1. Si, complex of an iron interstitial defect and a substitutional boron impurity, charge +1, spin 2, about Cs symmetry, nucleus: Si with 1 B at 2.10 Å and 3 Si at 2.39 Å, 4.27 Å from the atom with the most spin: PBEsol on HSE06 geometries (remark: the isotropic part lacks core polarization) isotropic ²⁹Si hyperfine parameter A_iso -8.16 MHz, axial spin-dipolar term b of the ²⁹Si A-tensor (A∥ = a_iso + 2b) -1.13 MHz